Computed values

PBEsol predicts that the monoclinic Cu$_2$Ac$_2$O$_5$(100) surface (space group C2/m) (12.7 Å film) has a work function Φ of 4.19 eV.

WC gives the (110) surface of MgPd2Sb (space group Fm-3m) (11.4 Å film) a work function Φ of 4.33 eV.

r2SCAN+D3(BJ)+SOC gives the trigonal ordered Sn$_{0.5}$Ge$_{1.5}$C(11$\bar{2}$0) surface (space group P3m1) (7.2 Å film) a work function Φ of 4.75 eV.

vdW-DF-C09 predicts that the rhombohedral Co$_4$Rh$_3$(11$\bar{2}$0) surface (space group R3m) (6.5 Å film) has a work function Φ of 4.29 eV.

LDA predicts that a sheet of PdCuBr6 (space group C2/m) (1 layer) (remark: doubtful) has a work function Φ of 6.18 eV.

LDA gives the tetragonal Ga$_2$PdRhLa(100) surface (space group P4/nmm) (8.7 Å film) a work function Φ of 4.07 eV.

PBEsol gives the tetragonal Al$_3$NiPtRh(110) surface (space group P4mm) (6.2 Å film) a work function Φ of 4.89 eV.

HSE06 gives a (110)-oriented film of SnNi$_2$Nb (about 11 Å thick, with Ge for the outermost Sn) a work function Φ of 4.69 eV.